First-principles data

Mn3P (P6322) / r2SCAN (remark: not the ground state) / net spin moment 2.38 Bohr magnetons per atom
InCu7O4 (C2/m) / rSCAN / calculated E_g^dir 0.706 eV
β-V2Zn2O7 (C2/m, monoclinic), -4.5% isotropic strain within the (001) plane / HSEsol / calculated E_gap 3.61 eV
In2S2Se (I41md) / PBEsol / average electron effective mass 0.25 m0
Sn3Br2I4 (P-3m1, trigonal) / rev-vdW-DF2 / calculated E_gap 1.60 eV
AlAg2ZnBa4 (Cm, monoclinic) / MACE-MPA-0 (machine-learned potential) (remark: doubtful: it relaxed to a cell whose proportions differ from the given one's by over 8%) / formation energy from the elements -0.19 eV atom⁻¹
AuNb3 (Pm-3n, cubic) / LDA / density of states N(E) averaged over approximately E_F ± 0.2 eV 1.395 states/eV per atom
InPd2Pu2 (P4/mbm, tetragonal) / PBEsol+SOC (remark: not the ground state) / density of states N(E) averaged over approximately E_F ± 0.2 eV 2.781 states/eV per atom / maximum local spin moment 4.685 μB / largest orbital moment magnitude on any atom 2.697 μB
BaSbSe2F (P2_1/c, monoclinic) / rVV10 / formation energy from the elements -1.79 eV atom⁻¹
IrSbTe (P213), -1% biaxial strain in the (111) plane / r2SCAN / calculated E_g^dir 1.320 eV
VHfSe3Te (Pm, monoclinic), AFM, alternating (001) planes / rev-vdW-DF2 / net spin moment 0.04 Bohr magnetons per atom
WAsS5 (C2/c, monoclinic) / r2SCAN / formation energy from the elements -0.18 eV atom⁻¹